When the band of the Si-O stretch of OH bonded to Si (mixed with the bend of OH bonded to Si; motion of the slab's own bonds; 5 modes per cell) at the reacting site before the step O-SiMe3* + Sn(NMe2)4 → O-Sn(NMe2)3* + SiMe3(NMe2) (earlier: SiMe3(NMe2) binds at O-H and loses NMe2 as HNMe2) on (101) surface of α-cristobalite SiO2 with 4.9 Q³ silanols/nm² (cell area 1.6 nm²) is calculated with rev-vdW-DF2 (remark: such values missed their lab check in r2SCAN+rVV10), the harmonic band position averaged over modes with intensities as weights is 899 cm^-1.
When the band of the C-C stretch of CH3 bonded to C (mixed with the wag of CH2 bonded to C and Si; one mode per cell) at the reacting site after the step N-H* + Si(nPr)(OMe)3 → N-Si(nPr)(OMe)2* + MeOH on β-Si3N4(0001) with surface densities of 6.0 nm⁻² for NH2 and 6.0 nm⁻² for NH (cell area 1.5 nm²) is calculated with r2SCAN+rVV10 (remark: such values missed their lab check in r2SCAN+rVV10; the product may have lower forms), the vibrational frequency in the harmonic approximation is 1045 cm^-1 and the harmonic frequency ω of the deuterated analog (D for H) is 862 cm^-1.